Calculated properties

Formula	Symmetry	Theory	CIELAB lightness L*	a* value	CIELAB b*	C*
Cu8Sn	I4/mmm	r²SCAN	85	8	12	15
PtCuZn2	Pmmn	r²SCAN	85	5	12	13
Sc6MgRu5	Immm	r²SCAN	73	1	3	4
SrNbGe3	P6_3/mmc	r²SCAN	75	4	0.00	4
YNi2Sb2	P4/nmm	r²SCAN	77	-2	4	5
Ca2LuSe3	P-3m1	r²SCAN	31	1	-18	18
Y2NiZn16	R3m	r²SCAN	79	2	-4	5
Sr2Pd3Sb2	C2/m	r²SCAN	71	0.00	3	3
WMn5	F-43m	r²SCAN	83	0.00	2	2
LuIr3B2	P6/mmm	r²SCAN	79	-2	8	9
Hf2ZnIn	P4/mmm	r²SCAN	73	4	-1	4
TaFe2Ru	P4mm	r²SCAN	81	0.00	2	2
Y3AgAu2	P4/mmm	r²SCAN	69	9	15	17
Ca2PtP	Amm2	r²SCAN	67	-1	1	1
HfP2	Pnma	r²SCAN	74	0.00	-2	2
cubic ReO3	-	r²SCAN	77	31	71	78